Simulation summary

Compound & Space group & System & Method & Remark & Formation energy [eV] \\
\hline
Sr3LaFe4O12 & Im-3m & neutral N interstitial, 40-atom cell, from the pure elements & r²SCAN & - & 5.48 \\
NbMo8 & I4/mmm & neutral Nb-on-Mo antisite (next to 8 Mo), 27-atom cell, Nb-rich & rev-vdW-DF2 & doubtful: it includes the strain energy of another functional's geometry & -0.37 \\
Cd4HgSeTe4 & #8 & neutral Cd monovacancy (VCd) (next to 1 Se and 3 Te), 30-atom host supercell, chemical potentials taken from the elemental phases & MACE-MPA-0 (machine-learned potential) & - & 1.51 \\
MoMn2B4 & #71 & neutral B monovacancy (VB) (9-fold site), 35-atom host supercell, chemical potentials taken from the elemental phases & r²SCAN & - & 1.18 \\
Mn2Pd7Sn3 & #139 & neutral Pd monovacancy (VPd) (next to 8 Pd and 6 Sn), 24-atom host supercell, chemical potentials taken from the elemental phases & GGA-PBEsol & doubtful: it relaxed to a cell whose proportions differ from the given one's by over 8% & 1.05 \\
GaAl7As4Sb4 & #146 & neutral Al monovacancy (VAl) (site 2 of 3), 32-atom host supercell, chemical potentials taken from the elemental phases & GGA-PBEsol & - & 1.71 \\
Ta2Se & - & neutral Ta monovacancy (VTa) (14-fold site) in a sheet, 54-atom cell, Se-rich growth conditions & optB88-vdW & doubtful: it includes the strain energy of another functional's geometry & 2.43 \\
SrMoNiP2 & #119 & neutral native Ni interstitial (Ni(i)), 25-atom host supercell, chemical potentials taken from the elemental phases & GGA-PBEsol & - & 1.18 \\